Calculated properties

Formula	Space group	Case	Method	Remark	Result
L12 VPd3	-	Ag substituting for vanadium (Ag_V), 1 in 8	HISS	doubtful: the cells may be in different spin or electronic states, so their differences needn't come from the stated change	DOS within ~0.4 eV of EF 0.491 states/eV per atom; spin polarization near the Fermi level -20.78 %; total magnetization of the cell 18.25 μB
monoclinic Na2Li2HfO4	C2/m, #12	neutral O-site vacancy (V_O) (4-fold site), 27-atom cell, from the pure elements	r2SCAN	-	formation energy E_f 6.86 eV
ScFe4P2	P42/mnm	Ru substituting for Fe, 1 in 16	PBEsol	-	substitution energy E_sub 0.43 eV
Nb7Fe6 μ phase	-	-	PBEsol	without LO-TO splitting	highest phonon wavenumber at q = 0 (without LO–TO splitting) 321 cm-1